formula  symmetry  case  method  remark  result  measured
AlBN2  No. 38  -  HSE06@PBE  -  calculated smallest valence-to-conduction band gap at the same k-point 4.423 eV  -
PbSiS4  No. 82  under 3 GPa pressure  rev-vdW-DF2  -  mh* (harmonic average over directions) 0.557 m₀  -
chromium niobium sulfide (CrNbS4)  No. 65  uniaxial [001] strain of -2%  DFT (PBEsol)  -  magnetic moment per atom 0.39 μB/atom  -
BC8 silicon  -  -  GFN1-xTB (tight binding)  -  bulk modulus B0 70 GPa  bulk modulus = 117 GPa (Si-III (bc8), pressure derivative fixed at 5, compression)
YAl2B3N6  No. 187  -  rVV10  -  volume 12.2 Å³/atom  -
Sr2AlNbO6 (strontium aluminum niobate)  No. 123  in the Sr2ScNbO6 lattice  DFT (PBEsol)  doubtful  mh* (harmonic average over directions) 1.260 m₀  -
Ru11Co intermetallic  No. 25  -  rVV10  -  DOS near EF (about ±0.4 eV) 0.987 states/eV per atom; spin polarisation near the Fermi level -0.05 %; largest atomic spin magnetic moment 0.753 μB  -
BAl3N4  No. 156  -  PET-MAD-S 1.6 (machine-learned potential)  -  volume 9.3 Å³/atom  -